Formula	Space group	System	Method	Average distance between the defect N and its 3 neighbouring Si atoms in a supercell of 64 lattice sites sampled at a single k-point [Å]
diamond cubic Si	Fd-3m	Sn on Si's site next to interstitial N, charge 0, Cs symmetry	PBEsol at r²SCAN's lattice	1.750